a freestanding (011)-oriented ZrO2 thin film 8 cation layers thick, cut from the ferroelectric orthorhombic Pca2_1 phase (polar axis c, with 3 × (O replaced by NH) on each face per 38 Å² cell) was studied in one-shot HSE06 on r2SCAN+rVV10 orbitals and geometries (remark: not checked against measurements; sensitive to the arrangement of H; the k-mesh can miss a band edge), where its E_vac − E_VBM at the negative polar surface equals 5.23 eV and its P− surface electron affinity equals 1.17 eV.
Within one-shot HSE06 on r2SCAN+rVV10 orbitals and geometries, a free-standing (111) film of 6 cation layers cut from monoclinic (P21/c) ZrO2 (bare, doped with 1 La for Zr and 1 interstitial H per 49 Å² cell, dopants in the second cation layer) (remark: not checked against measurements; the k-mesh can miss a band edge) is found to have an ionization energy of the surface near the dopants of 7.40 eV, an ionization energy (IE) on the side opposite the dopants of 7.37 eV, an electron affinity Eea of the film face nearer the dopant atoms of 2.46 eV, an electron affinity of the far surface of 2.44 eV and a theoretical VBM–CBM gap (counting any surface states) of 4.94 eV.